Computed values

[r²SCAN ΔSCF on r²SCAN+rVV10 geometries] Mo(110), with half a layer of O in threefold hollows (2×1), surface Mo atom (bonded to H, O and 10 Mo, and to N of the adsorbate; 1.1 Å below the adsorbate-free surface's top heavy atom) beside the adsorbed product of the step NH3 → NH2* + H* (NH3 dissociates at a bond to H), coverage 0.89 per nm² (remark: the product may have lower forms): Mo 3d5/2 binding energy (referenced to the Fermi level, calibrated to one measured line) = 228.22 eV, ΔEB(Mo 3d5/2) relative to the substrate line = 0.32 eV, initial-state contribution to the Mo 3d5/2 core-level shift relative to the substrate peak = 0.45 eV, ΔBE_final(Mo 3d5/2) vs. substrate peak = -0.13 eV
[r2SCAN meta-GGA] InGaZnO4 (P2/m), Ga on Zn's site next to Zn on Ga's site, Ga and Zn ordered in rows, charge 0, atom: O with 3 Ga at 1.92 to 1.94 Å and 1 Zn at 2.45 Å, 1.9 Å from the defect: QTAIM atomic charge of O in the ground state = -1.31 e, shift in the QTAIM atomic charge of O from its value in the defect-free crystal = -0.01 e
[rev-vdW-DF2] SiO2 (amorphous, surface OH: 4.1 nm⁻²), band of the O-H stretch of weakly hydrogen-bonded OH bonded to Si (one mode per cell) at the reacting site before the step O-H* + O-Hf(NEtMe)3* → (O)2Hf(NEtMe)2* + HNEtMe (earlier: Hf(NEtMe)4 binds at O-H and loses NEtMe as HNEtMe), lateral cell size 1.5 nm² (remark: not checked against measurements; one small patch, and a learned potential made the glass): IR band intensity per simulation cell (electric field along the surface normal) = 5.6 km/mol
[r²SCAN+rVV10] monoclinic (P21/c) Hf0.5Zr0.5O2 with Ba on 9.38% of the cation sites and compensating vacancies on 4.69% of the O sites, stress-free, one quasi-random Zr15Hf14Ba3O61 cell: density ρ = 7.642 g/cc, effective polar phonon wavenumber = 318 1/cm